Computed values

DFT (r2SCAN) run on α-Al2O3 (R-3c), Ca on Al's site next to interstitial H, charge 0 (remark: such values missed their lab check, which had only other elements) finished: initial-state Al 2p core-level shift (CLS) in binding energy vs. pristine bulk, mean over 2 atoms 2.0 Å from the defect centre = 0.12 eV, initial-state Al 2p BE shift vs. pristine bulk (one atom, 2.7 Å from defect center) = 0.29 eV, initial-state Al 2p BE shift vs. pristine bulk (one atom, 3.8 Å from defect center) = 0.09 eV